Calculated properties

## Cu(111) slab with a single O-for-Cu substitution at 2.1 Å depth, optimized geometry has O off its nominal site
rev-vdW-DF2 results
height of O above the clean surface's top atoms: -2.61 Å
displacement of O from the lattice site: 0.87 Å
distance from O to the nearest Cu: 2.04 Å
Bader charge of O: -0.97 e
largest displacement of a host atom: 0.08 Å